## V_O near the a-SiO2/a-InGaZnO4 interface, 5.9 Å into the amorphous SiO2 from interface 2, total charge 0, reaction: Si-Si + a free H atom → Si• + H-Si, or a bridge of H
RPBE results
remark: one path at one site in one model; the start is hardly a minimum; not checked against measurements
energy of the initial state relative to the neutral site alone and a free H atom: 0.14 eV